crystal; symmetry; theory; remark; result; measured
Sr6(BP4O16)(PO4); I-4c2, No. 120; HSE06 hybrid DFT; -; "ε∞ 2.54; refractive index 1.59; linear birefringence 0.001; sub-gap reflectivity R 0.052; αe 36.8 Å³ per formula unit"; -
anti-K2NiF4-type Sr4P2O; -; r2SCAN and r2SCAN+rVV10; -; "ε∞ 6.33; phonon contribution to the static permittivity 25.8; refractive index 2.52; linear birefringence 0.087; sub-gap reflectivity R 0.186; αe 27.9 Å³ per formula unit"; -
LaCrGeO5; Pbam, No. 55; HSE06 hybrid DFT; -; "ε∞ 4.10; refractive index 2.03; linear birefringence 0.078; sub-gap reflectivity R 0.115; αe 11.6 Å³ per formula unit"; -
Lu2S3; R-3c, No. 167; HSE06 hybrid DFT; -; "ε∞ 5.45; refractive index 2.33; linear birefringence 0.010; sub-gap reflectivity R 0.160; αe 16.9 Å³ per formula unit"; -
LaGdO3; Pnma, No. 62; r2SCAN and HSE06; has imaginary modes; "ε∞ 4.09; refractive index 2.02; linear birefringence 0.061; sub-gap reflectivity R 0.114; αe 9.56 Å³ per formula unit; highest infrared-active longitudinal optical mode frequency 607 1/cm"; -
CaBiO3; R3; HSE06 hybrid DFT; -; "ε∞ 4.39; refractive index 2.10; linear birefringence 0.030; sub-gap reflectivity R 0.125; αe 9.38 Å³ per formula unit"; -
BiInO3; R3c; r2SCAN meta-GGA; -; "ε∞ 5.33; phonon contribution to the static permittivity 26.1; refractive index 2.31; linear birefringence 0.079; sub-gap reflectivity R 0.156; αe 10.2 Å³ per formula unit"; -
CaPd3Ti4O12; Im-3; r2SCAN meta-GGA; has imaginary modes; "ε∞ 8.99; refractive index 3.00; linear birefringence 0.000; sub-gap reflectivity R 0.250; αe 36.5 Å³ per formula unit; highest infrared-active longitudinal optical mode frequency 646 1/cm"; -
La2GeS5; P21/c; HSE06 hybrid DFT; -; "ε∞ 6.17; refractive index 2.48; linear birefringence 0.104; sub-gap reflectivity R 0.181; αe 29.0 Å³ per formula unit"; -
Gd3SbO7; Cmcm, No. 63; r2SCAN and HSE06; -; "ε∞ 3.89; phonon contribution to the static permittivity 23.9; refractive index 1.97; linear birefringence 0.007; sub-gap reflectivity R 0.107; αe 17.7 Å³ per formula unit"; -
Li2BeSiO4; Pc; HSE06 hybrid DFT; -; "ε∞ 2.63; refractive index 1.62; linear birefringence 0.015; sub-gap reflectivity R 0.056; αe 5.90 Å³ per formula unit"; refractive index 1.622 (liberite, at 589 nm, least principal value)
Fe5Sn(PO4)6; R3, No. 146; HSE06 hybrid DFT; -; "ε∞ 3.30; refractive index 1.82; linear birefringence 0.045; sub-gap reflectivity R 0.084; αe 45.5 Å³ per formula unit"; -
Ba3MgMo2O9; C2; HSE06 hybrid DFT; -; "ε∞ 5.19; refractive index 2.28; linear birefringence 0.055; sub-gap reflectivity R 0.152; αe 28.1 Å³ per formula unit"; -
HgZn3Te4; Pmn21; HSE06 hybrid DFT; -; "ε∞ 7.91; refractive index 2.81; linear birefringence 0.040; sub-gap reflectivity R 0.226; αe 39.4 Å³ per formula unit"; -
AuF3; P6_122, No. 178; r2SCAN and r2SCAN+rVV10; has imaginary modes; "ε∞ 3.45; refractive index 1.86; linear birefringence 0.306; sub-gap reflectivity R 0.090; αe 6.36 Å³ per formula unit; highest infrared-active longitudinal optical mode frequency 643 1/cm"; -
W3Se2S4; P-6m2, No. 187; r2SCAN and r2SCAN+rVV10; -; "ε∞ 10.6; phonon contribution to the static permittivity 0.06; refractive index 3.25; linear birefringence 1.403; sub-gap reflectivity R 0.281; αe 31.9 Å³ per formula unit"; -